Calculated properties

Formula & Symmetry & Case & Method & Remark & net magnetization [μ_B/atom] & measured \\
\hline
titanium(II) chloride (TiCl2) & P-3m1 & 0.5 GPa & DFT (LDA) & doubtful & 0.00 & - \\
TiVO4 & P21/c & - & DFT-PBEsol & - & 0.17 & - \\
GdCdZn10 & Imma & - & PBE+U & - & 0.60 & - \\
Li3Co2VO6 & C2/m & - & DFT-PBEsol & - & 0.17 & - \\
Ru5Ni3 & Im-3m & - & WC & - & 0.08 & - \\
Bi2MnFeO6 & R3 & +2% (0001) biaxial strain & DFT (LDA) & - & 0.70 & - \\
TiNb2MoCo8 & P-4m2 & +2% (100) biaxial strain & DFT-r2SCAN & doubtful & 1.10 & - \\
Zr10MnSnAs4 & I422 & - & DFT-PBE & - & 0.12 & - \\
chromium diselenide (CrSe2) & Fd-3m & - & rev-vdW-DF2 & - & 0.73 & - \\
Li4TaCo3O8 & R-3m & - & vdW-DF2 & - & 0.62 & - \\
ZnCo3C & Pm-3m & - & DFT-PBEsol & - & 0.20 & - \\
NbMnPb & P-62m & on the lattice of NbMnGe & vdW-DF-cx & - & 0.24 & - \\
rutile chromium(IV) oxide & - & rutile-type starting structure & DFT-PBE & - & 0.67 & saturation moment per atom 0.69 μB (low-temperature saturation value) \\
MnFe4Pd2Ni3 & P4mm & - & DFT-PBEsol & - & 1.74 & - \\
MnCoNi6 & P4/mmm & -2% uniaxial deformation along [110] & DFT-PBEsol & - & 1.07 & - \\
CdCrNiO4 & Cmcm & - & DFT-r2SCAN & - & 0.57 & - \\
Cr3SnP & P-42_1m & - & DFT-PBEsol & doubtful & 0.17 & - \\
IrMoO4 & Cmmm & - & DFT (LDA) & not the ground state & 0.00 & - \\
YTaFe4 & P-6m2 & ferromagnetic & revPBE & - & 1.05 & - \\
MnFeAl2Sn2 & P-4m2 & -3.6% biaxial (001) strain at constant perpendicular cell length & DFT-PBEsol & - & 0.41 & - \\
NaMn7O7F & P3m1 & -1.6% uniaxial deformation along [0001] & DFT-PBE & not the ground state & 2.19 & - \\
chromium disulfide (CrS2) & P-3m1 & +2.4% strain along the [1-100] axis, no transverse cell relaxation & DFT (LDA) & - & 0.69 & - \\
ZrCrN2 & P4/mmm & +2.25% biaxial (001) strain at constant perpendicular cell length & DFT (LDA) & - & 0.74 & - \\
molybdenum(IV) oxide (MoO2) & Fm-3m & - & DFT-r2SCAN & - & 0.67 & - \\